Crystal; Functional; Remark; Electronic energy of reaction [eV]; Δ_rG at 200 °C, p_i = 1 bar for every gas [eV]; Δ_rG at 300 °C, p_i = 1 bar for every gas [eV]; Δ_rG at 400 °C, p_i = 1 bar for every gas [eV]
reaction MoF5(g) + 17/8 Si2H6(g) → MoSi2(s) + 1/4 SiF4(g) + 2 SiF2(g) + 51/8 H2(g); rev-vdW-DF2; this method missed its lab check, putting depositions too far uphill; -4.90; -7.97; -8.54; -9.12
the reaction WO2Cl2(g) + H2(g) → W(s) + O2(g) + 2 HCl(g); RPBE//rev-vdW-DF2; this method missed its lab check, putting depositions too far uphill; 5.71; 5.06; 4.93; 4.80
the reaction 1/2 [ScCl3]2(g) + 5/2 SiH3CH3(g) → ScSi(s) + 3/2 SiCl2(g) + 5/2 H2(g) + 5/2 CH4(g); r2SCAN+rVV10//rev-vdW-DF2; this method missed its lab check, putting depositions too far uphill; 3.11; 1.21; 0.82; 0.44
reaction Ru(C2H5)Cp(CO)2(g) + 14 H2O(g) → Ru(s) + 7 CO2(g) + 2 CO(g) + 19 H2(g); r2SCAN+rVV10//rev-vdW-DF2; this method missed its lab check, putting depositions too far uphill; 9.87; -0.44; -1.86; -3.34